Simulation summary

Au6CuMn (space group C2/m, no. 12) by r2SCAN meta-GGA -> average Mn Bader charge 1.09 e, average Cu Bader charge 0.41 e, average Au Bader charge -0.25 e